Calculated properties

Eu-doped monoclinic HfO₂ (P21/c) with Eu on 18.8% of cation sites and charge-compensating vacancies on 4.69% of O sites, stress-free, one quasi-random Hf26Eu6O61 cell by r2SCAN+rVV10 (remark: not checked against measurements; the polar phase is strongly distorted; a more distorted form of the stress-free polar phase is lower) => energy relative to the polar orthorhombic Pca2_1 phase -27.9 meV per formula unit
ZrO₂ + 6.25 at.% Sr + 12.5 at.% Nb (cation basis), orthorhombic Pbca, antipolar, stress-free, one quasi-random Zr26Nb4Sr2O64 cell by PBEsol (remark: not checked against measurements) => energy relative to the polar orthorhombic Pca2_1 phase -8.2 meV per formula unit
non-polar orthorhombic (Pbcn) Hf0.5Zr0.5O2 with S on 1.56% of the anion sites, stress-free, one quasi-random Hf16Zr16O63S cell by r2SCAN+rVV10 (remark: not checked against measurements) => energy relative to the polar orthorhombic Pca2_1 phase 68.6 meV per formula unit
tetragonal (P42/nmc) ZrO2 with Mg on 3.12% of the cation sites, compensating vacancies on 1.56% of the O sites and uncompensated vacancies on 3.12% of the O sites, stress-free, one quasi-random Zr31MgO61 cell by LDA (remark: the same calculation in r2SCAN+rVV10 missed its lab check) => energy relative to the polar orthorhombic Pca2_1 phase -5.9 meV per formula unit
tetragonal (P42/nmc) HfO2 with Ba on 3.12% of the cation sites and Nb on 6.25% of the cation sites, stress-free, one quasi-random Hf29Nb2BaO64 cell by r2SCAN (remark: the same calculation in r2SCAN+rVV10 missed its lab check; the tetragonal cell is distorted, and is tetragonal only on average) => energy relative to the polar orthorhombic Pca2_1 phase 43.0 meV per formula unit
ZrO₂ + 3.12 at.% Al + 3.12 at.% V (cation basis), orthorhombic Pbca, antipolar, stress-free, one quasi-random Zr30AlVO64 cell by r2SCAN (remark: not checked against measurements) => energy relative to the polar orthorhombic Pca2_1 phase 9.2 meV per formula unit
(Mg, W) co-doped monoclinic ZrO₂ (P21/c) with 3.12% Mg and 3.12% W on the cation sites, stress-free, one quasi-random Zr30MgWO64 cell by LDA (remark: not checked against measurements) => energy relative to the polar orthorhombic Pca2_1 phase -38.0 meV per formula unit
ZrO₂ + 12.5 at.% La + 6.25 at.% W (cation basis), orthorhombic Pbca, antipolar, stress-free, one quasi-random Zr26La4W2O64 cell by PBEsol (remark: not checked against measurements) => energy relative to the polar orthorhombic Pca2_1 phase 2.1 meV per formula unit
(Ba, W) co-doped monoclinic ZrO₂ (P21/c) with 6.25% Ba and 6.25% W on the cation sites, stress-free, one quasi-random Zr28Ba2W2O64 cell by r2SCAN (remark: not checked against measurements) => energy relative to the polar orthorhombic Pca2_1 phase -32.2 meV per formula unit
antipolar orthorhombic (Pbca) Hf0.5Zr0.5O2 with Cr on 12.5% of the cation sites and compensating vacancies on 3.12% of the O sites, stress-free, one quasi-random Hf14Zr14Cr4O62 cell by r2SCAN (remark: not checked against measurements) => energy relative to the polar orthorhombic Pca2_1 phase -2.3 meV per formula unit
t-phase Hf₀.₅Zr₀.₅O₂ (P42/nmc) with 6.25% K (cation-site basis) and 4.69% compensating O vacancies (O-site basis), stress-free, one quasi-random Hf15Zr15K2O61 cell by HSE06 on r2SCAN+rVV10 geometries (remark: the same calculation in r2SCAN+rVV10 missed its lab check; a more distorted form of the stress-free polar phase is lower; the tetragonal cell is distorted, and is tetragonal only on average) => energy relative to the polar orthorhombic Pca2_1 phase -56.8 meV per formula unit
ZrO₂:Al,H (antipolar Pbca, Al = 6.25% of cations, H = 3.12% of anions), stress-free, one quasi-random Zr30Al2O62H2 cell by r2SCAN (remark: not checked against measurements) => energy relative to the polar orthorhombic Pca2_1 phase 11.7 meV per formula unit
HfO₂ in the orthorhombic Pbcn structure with 3.12% Sc and 3.12% V substitution on the cation sublattice, stress-free, one quasi-random Hf30ScVO64 cell by HSE06 on r2SCAN+rVV10 geometries (remark: not checked against measurements) => energy relative to the polar orthorhombic Pca2_1 phase -17.0 meV per formula unit
non-polar orthorhombic (Pbcn) HfO2 with Mg on 6.25% of the cation sites and Mo on 6.25% of the cation sites, stress-free, one quasi-random Hf28Mg2Mo2O64 cell by r2SCAN+rVV10 (remark: not checked against measurements) => energy relative to the polar orthorhombic Pca2_1 phase 39.2 meV per formula unit
monoclinic (P21/c) ZrO2 with La on 6.25% of the cation sites, compensating vacancies on 1.56% of the O sites and uncompensated vacancies on 3.12% of the O sites, stress-free, one quasi-random Zr30La2O61 cell by r2SCAN+rVV10 (remark: not checked against measurements) => energy relative to the polar orthorhombic Pca2_1 phase -7.5 meV per formula unit
tetragonal (P42/nmc) Hf0.25Zr0.75O2 with Sr on 3.12% of the cation sites and compensating vacancies on 1.56% of the O sites, stress-free, one quasi-random Zr24Hf7SrO63 cell by PBEsol (remark: the same calculation in r2SCAN+rVV10 missed its lab check) => energy relative to the polar orthorhombic Pca2_1 phase 22.2 meV per formula unit